HfAl2CaO6 [#123] / r2SCAN+rVV10 / Debye temperature Θ_D from the average sound velocity: 757.4 K
ZrCl4 [P2/c], -3% uniaxial strain along [100] / LDA (remark: doubtful) / effective mass of electrons: 3.10 m₀